With DFT (PBE), we obtain for SiSn in P3m1 a formation energy of 0.20 eV atom⁻¹.